formula	space group	system	functional	remark	result
interstitial Au in amorphous Ir45Ta55	-	relaxed from the largest voids, mean over sites	RPBE on r²SCAN geometries	not checked against measurements; a learned potential made the glass	solution energy with bulk gold as the reference state 0.68 eV; transition-state solution energy for the easiest hop, relative to bulk gold 2.32 eV
pristine Cu(100)	-	reacted NF3 (split into FN (on Cu) and 2 × F (on Cu)), coverage 0.99 per nm²	r²SCAN on r²SCAN+rVV10 geometries	other products may be lower	work function of the adsorbate-covered surface 5.49 eV
Ni3Si	Pm-3m, cubic	silver incorporated on the nickel sublattice (Ag_Ni)	optB86b-vdW on r²SCAN geometries	not checked against measurements	dissolution energy of Ag with elemental bulk Ag and Ni as reference states 1.76 eV
In_6 cluster on the clean distorted cubic TaN(100) surface	-	unreacted with the surface	r²SCAN+rVV10	this method missed its lab check; the slab's magnetism may be an artefact; a soft, vacancy-free slab, unlike the real crystal	E_upright/heaped − E_flat 0.56 eV